Computed values

a CuInP2S6-type monolayer of CuBiP2S6, in a form with the mobile ion in the middle plane, moved towards the phosphorus, on the polar form's lattice
functional: DFT-LDA
remark: not checked against measurements
energy difference from the polar phase: 194.80 meV per 10-atom cell